Simulation summary

Compound & Symmetry & Case & Method & Remark & Calculated energy gap [eV] \\
\hline
YCu2AlGe & I4mm & at 5 GPa & r²SCAN & - & 0.00 \\
HgSn2Cd2Te5 & Cm & - & vdW-DF3-opt1 & - & 0.00 \\
AgCuIn2S4 & I-42m & +2.25% shear strain between [001] and [110] & SCAN & - & 0.27 \\
AlZnMg2 & Pm & - & r2SCAN-L & - & 0.00 \\
beta-oxygen (O) & - & - & HSE06+D3(BJ) & - & 4.06 \\
Sn5Ag3 & Cm & - & r²SCAN & - & 0.00 \\
SnZrBr6 & C2/m & - & DSH & - & 3.27 \\
W2SO5 & P4mm & +1.2% shear, axes [001] and [110] & HSE06 & - & 1.65 \\
Ir7Ge & Fm-3m & - & HSE06 & - & 0.00 \\
zircon-type CrLuO4 & - & alternating spin-up and spin-down (001) planes & HSE06 & doubtful & 1.74 \\
Ga3NiMn2 & P4/mmm & - & PBEsol+SOC & - & 0.00 \\
Cu2MgCaP2 & P-3m1 & - & HSE12s & doubtful & 0.25 \\